First-principles data

At the r²SCAN level, the (0001) surface of Ca2RuZn6 (P-3m1) (11.6 Å film) shows a near-Fermi-level density of states (DOS, window half-width ≈ 0.2 eV) of 0.470 states/eV per atom.

According to GGA-PBEsol, the (010) surface of Ga2AlAsTe3 (Cm) (10.2 Å film) has an ionization energy of 4.85 eV.

According to r2SCAN+D3(BJ), neutral Al(Pd) in Al4PdPt3Ca2 (P-4m2) (40-atom cell, from the pure elements) has a formation energy of 1.44 eV.

According to GGA-PBEsol, Al18Ni3TiTa2 (C2) has a formation energy from the elements of -0.26 eV atom⁻¹.